Relaxed structures from a DFT study of a free-standing 0.7 nm thick (0001) film of Ti (P63/mmc); 3 atomic layers

They can include metastable forms, forms that only their symmetry keeps from distorting, and reference structures, such as a clean host or a free molecule. Many lattices were held, and may come from another functional.

A film (3 Ti atoms), relaxed in PBEsol:
3
Lattice="2.9357 0 0 1.4679 2.5424 0 0 0 19.6" pbc="T T F"
Ti 1.468 0.847 7.627
Ti 2.936 1.695 9.8
Ti 1.468 0.847 11.973

A film (3 Ti atoms), relaxed in r2SCAN:
3
Lattice="2.9357 0 0 1.4679 2.5424 0 0 0 19.6" pbc="T T F"
Ti 1.468 0.847 7.586
Ti 2.936 1.695 9.8
Ti 1.468 0.847 12.014

A film (3 Ti atoms, net moment 2.7 μB), relaxed in r2SCAN:
3
Lattice="2.9357 0 0 1.4679 2.5424 0 0 0 19.6" pbc="T T F"
Ti 1.468 0.847 7.529
Ti 2.936 1.695 9.8
Ti 1.468 0.847 12.071
